{"compound": "interstitial H at the Σ5 (210)[001] symmetric tilt grain boundary in fcc Cu", "system": "one H atom per 0.14 nm² of boundary, pulled along its normal at 0 K with the lateral lattice held, 30-site bicrystal 3.6 Å across at its narrowest with boundaries 12 Å apart", "method": "r2SCAN", "remark": "not checked against measurements", "change in ideal tensile strength relative to the clean grain boundary [%]": -26.9}